Task: estimate the derived from the RPA on formation and cohesion (on r2SCAN's orbitals) result for rhombohedral chromium(III) sulfide (space group R$\bar{3}$, No. 148).
Answer: gravimetric heat of formation (RPA, exothermic positive) 2.227 kJ/g